DFT results

Zr3Sn, slab model of the (001) surface, t ≈ 10 Å, outermost Sn atoms replaced with Pb / DFT-PBEsol / work function: 4.14 eV
zinc peroxide (ZnO2) in Pa-3 / DFT (r2SCAN) / V/N: 9.7 Å^3/atom
triclinic CaGe2O5 / DFT (LDA) / computed maximum bandgap in the neighbourhood of the Fermi energy: 2.695 eV / computed HOMO-LUMO gap: 2.695 eV
ScCu2Si2 in I4/mmm / DFT (r2SCAN) / density of states within about 0.4 eV of the Fermi energy: 0.233 states/eV per atom
Ti2Pt3Cu3 in R32, (10-10) surface, 4.0 Å film / DFT-PBEsol / surface energy σ: 1.93 J/m2
ordered PbTi0.5Zr0.5O3 in Pmm2 / HISS+SOC / computed E_gap: 3.65 eV
MgTiNi4 in F-43m, point defect Cu_Ni, 1 of 16 replaced / optB88-vdW / density of states within about 0.4 eV of the Fermi energy: 0.842 states/eV per atom
(10-10)-oriented ScCu3Ga2 surface in P63/mmc, 7.2 Å slab / HISS / work function: 4.32 eV
LiAgCl2 in P-4m2, Te substituting for Cl, 1 in 16 / DFT-PBEsol / total magnetic moment per cell: 1 μ_B / maximum local spin moment: 0.266 μ_B
tantalum (Ta) in Im-3m, point defect Hf_Ta, 1 of 32 replaced / hybrid DFT (HSE06) / ΔE_sub: 0.57 eV
Pt2Te3 in C2/m, point defect Ge_Pt (next to 3 Pt and 3 Te), 1 of 12 replaced / vdW-DF3-opt1 / density of states within about 0.4 eV of the Fermi energy: 0.398 states/eV per atom
VZn2CdGa3 in C2/m / hybrid DFT (HSE06) / isotropic aggregate V_S: 2.748 km/s / θ_D from the mean sound velocity: 354.4 K